We ran r2SCAN on the vanadium iron germanide VFe6Ge (#123) and found that its states at the Fermi level is 0.78 per eV per atom.